Calculated properties

Au2Ga2Hg [P63/mmc] by r2SCAN → net magnetic moment μ 0.0 μB per atom
Cu4MnS4 [I-42m] by r2SCAN → compression modulus 82 GPa